Simulation summary

crystal  symmetry  case  theory  remark  ⁹¹Zr isotropic hyperfine coupling constant [MHz]
baddeleyite (zirconia)  -  complex formed by F at the O position and Sc at the Zr position, charge +1, spin 1/2, on the O site with 3 Zr at a mean 2.09 Å, about C1 symmetry, nucleus: Zr with 7 O at 2.04 to 2.26 Å, 2.26 Å from the atom with the most spin  DD-PBE0 on HSE06 geometries  the isotropic part is numerically unsure by about 3 MHz; the isotropic part lacks core polarization  7.91
ZrSiO4  I41/amd  F on O's site next to a vacancy of Zr, charge 0, spin 1/2, about C1 symmetry, nucleus: Zr with 8 O at 2.13 to 2.28 Å, 4.16 Å from the atom with the most spin  HSE06 hybrid DFT  this charge is never the stable one; the isotropic part is numerically unsure by about 3 MHz; the isotropic part lacks core polarization  0.88
HZO  Pc  complex formed by La at the Hf position and interstitial H, polar orthorhombic phase, Hf and Zr in alternate (001) planes, charge +1, spin 1/2, about C1 symmetry, nucleus: Zr with 7 O at 2.01 to 2.35 Å, 2.11 Å from the atom with the most spin  DD-PBE0 on HSE06 geometries  a lower, rearranged state exists; the isotropic part is numerically unsure by about 3 MHz; the isotropic part lacks core polarization  14.1
hafnium oxide  Pca21  complex formed by Ti at the Hf position and Zr at the Hf position, charge +1, spin 1/2, about C1 symmetry, nucleus: Zr with 7 O at 2.01 to 2.51 Å, part of the defect, 4.68 Å from the atom with the most spin  HSE06 hybrid DFT  hardly checked against measurements for such a metal; a lower, rearranged state exists; the isotropic part is numerically unsure by about 3 MHz; the electron may be partly the host's own; the isotropic part lacks core polarization  -0.14